Computed values

According to rev-vdW-DF2, ScI3 adsorbed on Al/Sc-terminated Al3Sc(111) precovered with 8.6 CH3 per nm² (1.16 nm² cell) has a largest Sc-I bond length inside the adsorbate of 2.70 Å.
At the r2SCAN on HSE06 geometries level, a Cu interstitial defect next to Hf-site Ba in monoclinic hafnium oxide (P21/c, monoclinic) (charge 0, spin 1/2, about C1 symmetry, nucleus: O with 1 Cu at 1.93 Å and 3 Hf at 2.13 to 2.21 Å, 1.93 Å from the atom with the most spin) (remark: in a test radical the isotropic part was over 25% off the all-electron value) shows an isotropic part of the ¹⁷O hyperfine tensor of -38.6 MHz and a ¹⁷O anisotropic hfi parameter (A∥ − a)/2 of -19.6 MHz.
At the rev-vdW-DF2 level, the band of the antisymmetric N-C stretch of CH3 bonded to N (mixed with the rock of CH3 bonded to N; the lower in wavenumber of 2 such; one mode per cell) at the reacting site after the step O-Mo(NMe2)3* → O-MoH(NMe2)2* + MeN=CH2 (earlier: Mo(NMe2)4 binds at O-H and loses NMe2 as HNMe2) on hydroxylated (101) face of α-cristobalite SiO2 with 4.9 OH nm⁻² present as single silanols (1.6 nm² cell) (remark: not checked against measurements; the product may have lower forms) shows an integrated IR absorption intensity per cell, polarised along the surface normal of 0.1 km/mol.
According to HSE06 on r2SCAN geometries, an O atom (bonded to 2 In and 2 Ga; 2.40 Å from the defect) at an O vacancy holding one H (charge -1; as H on metal; the missing O was bonded to 1 In and 2 Ga; nearest metals Ga at 1.8 Å, Ga at 2.0 Å, In at 2.4 Å, Ga at 2.8 Å and In at 3.1 Å) in amorphous In-Ga oxide (In:Ga = 2:1) (remark: such values missed their lab check; a learned potential made the glass; it may ionize in a larger cell; metals trap two of the electrons, and in HSE06 such forms are almost never as stable as charge +1) has a ¹⁷O QCC (C_Q) of 1.62 MHz.
According to r2SCAN on HSE06 geometries, interstitial O next to In-site Mo in cubic indium oxide (charge 0, spin 1/2, on the In site with 6 O at a mean 2.19 Å, about C1 symmetry, nucleus: O with 1 Mo at 1.80 Å and 2 In at 2.21 to 2.30 Å, part of the defect, 1.8 Å from the atom with the most spin) has an oxygen-17 quadrupole coupling constant (QCC) of 3.64 MHz and a N↑ − N↓ in the atom's Voronoi cell of -0.022 electrons.
According to HSE06 hybrid DFT, Al-site Cr in alpha-alumina (charge -2, spin 5/2, about C3 symmetry, nucleus: O with 4 Al at 1.84 to 1.99 Å, 3.14 Å from the atom with the most spin, mean of 3 alike) has a net p-electron spin within the atom's projector augmented-wave sphere of 0.003 electrons.
At the harmonic transition-state theory on r2SCAN+rVV10//rev-vdW-DF2 level, the reaction Rh(acac)(CO)2* → Rh(CO)2* + acac* on Rh(111) precovered with 5.1 C2H5 per nm² (1.57 nm² cell, acac: acetylacetonate) (remark: the same calculation in rev-vdW-DF2 missed its lab check on clean surfaces' barriers; the barrier may be too high, as the path starts above the reactants' lowest state; a lower path may have been missed; the slab's lower magnetic state isn't used; may be too fast, as any rise to the separated fragments isn't counted) shows a log10 k_fwd (s⁻¹) at 200 °C of -10.7, a log10 k_fwd (s⁻¹) at 300 °C of -6.7, a log10 k_fwd (s⁻¹) at 400 °C of -3.9 and a log10 of the unblocked reaction probability per gas-surface encounter at 300 °C (no blocking by the layer) of -7.2.
According to HSE06 on r2SCAN geometries, an H atom (of a hydroxyl; nearest O at 0.978 and 1.93 Å; its O has Ga at 2.12 Å (which has 4 O), In at 2.15 Å (6 O), In at 2.24 Å (6 O)) at an O vacancy holding two H (charge +2; as one H on metal and a hydroxyl; the missing O was bonded to 2 In and 2 Ga; nearest metals Ga at 2.0 Å, In at 2.3 Å, Ga at 2.3 Å, In at 3.0 Å and In at 3.3 Å) in amorphous InGaO_x (In/Ga = 1/1) (remark: such values missed their lab check, which had only other elements; a learned potential made the glass) has a ²H C_Q of 0.255 MHz and a quadrupolar asymmetry parameter ηQ of 0.01.
According to r2SCAN+rVV10 on rescaled r2SCAN geometries, O trapped at a vacancy of C in tetragonal C1 N1 Ti2 (I41/amd, tetragonal) (O next to 6 Ti, one N atom moved from its own site to a site of C, including the vacancy's formation, O taken from O2 gas, removed C referred to the pure element) (remark: not checked against measurements) has a solution energy without ZPE correction of -3.77 eV and an impurity solution energy after r2SCAN zero-point correction of -3.75 eV.
At the HSE06 hybrid DFT level, a W interstitial defect in cubic Al1 As8 Ga7 (F-43m, cubic) (an ordered alloy) (remark: a lower state may be missing; this method missed its lab check on levels) shows a zero-phonon line for hole capture in charge state 0 of 0.91 eV, a dFC (hole capture, initial charge state 0) of 0.17 eV, a mean phonon energy ħω for hole capture at q = 0 of 22 meV, a Huang–Rhys factor S (lower bound, hole capture, q = 0) of 7.4, a classical barrier ΔEb for non-radiative hole capture in the 0 charge state of 0.85 eV and a PL peak position for radiative hole capture by the 0 charge state of 0.75 eV.
At the binary-encounter-Bethe (BEB) theory on G0W0 levels//ωB97X-D3(BJ) level, gaseous MnBr(CO) (name: bromo(carbonyl)manganese) (remark: not checked against measurements) shows a total electron ionization cross section at 50 eV of 10.4 Å², a total electron ionization cross section at 70 eV of 11.1 Å², a total electron ionization cross section at 100 eV of 10.9 Å², a total electron ionization cross section at 200 eV of 9.02 Å², a total electron ionization cross section at 500 eV of 5.55 Å² and a total electron ionization cross section at 1000 eV of 3.44 Å².
According to r2SCAN+rVV10, the reaction Al-O + HBr → Al-Br + H-O of one molecule with one Al-O bond in amorphous-phase Al2SiO5 (at one 1.81 Å bond picked as typical, with the attacked Al bonded to 4 O, and the leaving O to 3 Al at angles of 110° and 115° to the bond) (remark: this method missed its lab check on reaction energies; a learned potential made the glass; other bonds change too; the search is unsure in glasses with a metal; the attacked bond doesn't fully break; the search may have missed a lower form) has a reaction energy relative to the gas-phase molecule and the pristine glass (negative = exothermic) of 0.93 eV.
According to G0W0@ωB97X-D3(BJ)//ωB97X-D3(BJ), gaseous Ru(C2Me2)(CO)3 (name: (2-butyne)tricarbonylruthenium) (remark: not checked against measurements) has an electron binding energy of occupied level 7, numbered downward from the highest with degenerate levels taken together of 14.8 eV, an electron binding energy of occupied level 8, numbered downward from the highest with degenerate levels taken together of 14.9 eV, an electron binding energy of occupied level 9, numbered downward from the highest with degenerate levels taken together of 14.9 eV, an electron binding energy of occupied level 10, numbered downward from the highest with degenerate levels taken together of 15.4 eV, an electron binding energy of occupied level 11, numbered downward from the highest with degenerate levels taken together of 15.7 eV and an electron binding energy of occupied level 12, numbered downward from the highest with degenerate levels taken together of 15.9 eV.
According to r2SCAN + T-matrix, interstitial C in zinc-blende BP (F-43m) (charge +1, 1 unpaired electron) (remark: not checked against measurements; leaves out scattering by the defect's spin or reorientation) has a lowest resonant phonon-scattering frequency, sharp or broad, from the scattering phase shifts of 6.0 THz.
At the detailed balance with unit sticking on r2SCAN+rVV10//rev-vdW-DF2 level, cyclo-CH2CH2CH2CH2CH2 adsorbed on the Co/Si-terminated CoSi2(110) surface (remark: the same calculation in rev-vdW-DF2 missed its lab check on binding energies) shows a lg(k_des/s⁻¹) at T = 200 °C of 9.8, a lg(k_des/s⁻¹) at T = 300 °C of 10.8 and a lg(k_des/s⁻¹) at T = 400 °C of 11.5.
According to r2SCAN on r2SCAN+rVV10 geometries, a substrate-free Hf0.5Zr0.5O2 film with a thickness of 8 cation layers, cut parallel to the (101) plane of the polar Pca21 crystal (polar axis c, Hf and Zr in alternate planes, with 1 × (3 O replaced by 2 N) on each face per 37 Å² cell, faces named by its polarization as cut) (remark: not checked against measurements; the film left that phase as it relaxed, and what it became depends on the search) has a slab excess energy over the bulk crystal and isolated NH3 and H2O at 0 K, divided by the combined area of both faces of 3.708 J/m², a relative energy (references: monoclinic P21/c bulk, free NH3 and free H2O, 0 K) of 1119.4 meV per cation and a vacuum level difference between the polar faces (positive minus negative) of 0.07 eV.